DFT results

CuZn2AsO6 (space group C2/c)
functional: r2SCAN shifted to the HSE06 gap
589 nm refractive index along an indicatrix axis inclined at 33° to a: 2.14
principal index of refraction at λ = 589 nm with vibration direction 30° from c: 2.53
index of refraction along b at a wavelength of 589 nm: 2.76

TeOF2 (space group P21)
functional: r2SCAN+rVV10 shifted to the HSE06 gap
principal index of refraction at λ = 589 nm with vibration direction 35° from c: 1.85
589 nm refractive index along an indicatrix axis inclined at 29° to a: 1.86
index of refraction along b at a wavelength of 589 nm: 1.87